Simulation summary

La2Pd2SiAs in P-6m2, (11-20) surface, 10.7 Å film by optPBE-vdW -> density of states within about 0.2 eV of the Fermi energy 0.664 states/eV per atom
CuPtF6 in R-3, (10-10) facet, 7.2 Å film by HSE -> ionisation energy 9.5 eV
Zr3Mn2Zn in P4/mmm by WC (remark: doubtful: it includes the strain energy of another functional's geometry) -> ΔE_f -0.1 eV atom⁻¹
ScTiMn4 in F-43m, neutral vacant Sc site, 24-atom cell by r2SCAN+rVV10 (remark: doubtful) -> density of states within about 0.4 eV of the Fermi energy 0.961 states/eV per atom, spin polarization P close to the Fermi level -13.28 %, net spin magnetic moment per cell 15.99 Bohr magnetons, max. atomic spin moment m_s 2.424 Bohr magnetons